LAK on r2SCAN geometries run on amorphous In-Ga oxide (In:Ga = 2:1), O atom (bonded to 3 In and 1 Ga at 1.90 to 2.42 Å), defect-free, quenched sample 5 (remark: such values missed their lab check; a learned potential made the glass) finished: quadrupole coupling C_Q of ¹⁷O = -3.27 MHz
r2SCAN+rVV10 run on one Pb atom on a substrate-free 1T-ZrS2 single layer with an isolated S vacancy in the upper atomic plane of S, where it lands from above finished: Bader charge of Pb = 0.44 e, shortest Pb-S distance = 2.79 Å, shortest Pb-Zr distance = 3.40 Å
LAK on r2SCAN geometries run on amorphous In-Ga oxide (In:Ga = 1:2), O atom (neighbours Ga at 1.84 Å (which has 4 O), Ga at 1.90 Å (5 O), Ga at 1.98 Å (5 O); 2.42 Å from the defect) at an O vacancy with two H 3.5 and 4.1 Å away (charge 0; as two H on metals; the missing O was bonded to 1 In and 2 Ga; the metals nearest to the vacant site are Ga at 2.0 Å, In at 2.0 Å, Ga at 2.3 Å, In at 3.0 Å and In at 3.5 Å) (remark: such values missed their lab check; a learned potential made the glass) finished: quadrupole coupling C_Q of ¹⁷O = 4.82 MHz, field-gradient asymmetry η = 0.47
B3LYP-D4/C-PCM run on the fourth intermediate in the aqueous cleavage of the Si-N bond of Si(OSiH3)(NH2)2-NHSiH3 (a cluster model of silicon oxynitride) by two HF, 3 further explicit waters, etchant at 1 mol/L, its parts already together, associative path; at this point: adduct finished: Si-N distance (bond to the leaving group) = 1.773 Å, Si-F distance (new bond) = 1.755 Å, angle between the new bond and the bond to the leaving group = 178 degrees